The (010) surface plane of MoPt2-type Pt2W (7.9 Å film) was studied in HSE, where its theoretical band gap equals 0.00 eV.
Within r²SCAN, a phosphorus-for-sulfur substitution (P(S)) (site 2 of 3) in strontium zinc sulfide (Sr2ZnS3) (Pnma) (1 in 24) is found to have a substitutional energy of 3.21 eV.
A tantalum-for-germanium substitution (Ta(Ge)) in chalcopyrite magnesium germanium diarsenide (1 in 8) was studied in PBE0, where its theoretical energy gap between occupied and unoccupied states equals 1.425 eV, its net magnetic moment of the simulation cell (spin only) equals 1 Bohr magnetons and its maximum site-projected spin moment equals 0.589 Bohr magnetons.
A neutral Ta vacancy (site 1 of 2) in TaWMoP3 (Pmm2) (48-atom cell) was studied in GGA-PBEsol, where its density of states N(E) averaged over approximately EF ± 0.4 eV equals 0.361 states/eV per atom.
Within GGA-PBEsol, neutral antisite antimony on the tantalum sublattice (Sb(Ta)) in zirconium tantalum antimonide (Zr5TaSb2) (C2/c) (32-atom cell, from the pure elements) is found to have an E_f of -2.07 eV.
Within PET-MAD-S 1.6 (machine-learned potential), Ra2CaSeO6 (Fm-3m) is found to have a longitudinal sound velocity vl (polycrystalline) of 5.200 km s⁻¹, a polycrystalline shear wave velocity of 3.084 km s⁻¹ and a ΘD (elastic) of 418.8 K.
Within r²SCAN, Ta3W intermetallic (R-3m) is found to have a density of states N(E) averaged over approximately EF ± 0.4 eV of 1.049 states/eV per atom.
Within r²SCAN, the (10-10) surface plane of Pd5Zn intermetallic (P-62m) (12.3 Å film) is found to have an average nearest-neighbour interatomic distance of 2.666 Å, a film thickness (nucleus to nucleus) of 10.91 Å and a shortest interatomic distance d_min of 2.603 Å.